Calculated properties

With r²SCAN+rVV10, we obtain for cadmium at the magnesium position (next to 4 Mg and 12 Ni) in Mg₃Ni₈Y [R3m] (1 out of 12) a substitution energy of 0.5 eV.